Within r2SCAN+SOC, the (110) surface plane of Ti3MoCu2 (#123) (4.4 Å film) is found to have a vacuum work function of 4.36 eV.
Within HSE06 hybrid DFT, the (10-10) surface plane of Mg3PtGa3Ge2 (#189) (17.5 Å film) is found to have a vacuum work function of 3.88 eV.
The (110) surface plane of Sc4NbCo5 (#123) (8.7 Å film) was studied in r2SCAN+rVV10, where its vacuum work function equals 4.14 eV.
Within DFT (PBEsol), a thin film exposing the (010) face of CuGeSiP3 (about 8 Å thick (on the ordered crystal's own axes), with Sb for the outermost P) is found to have a vacuum work function of 4.80 eV.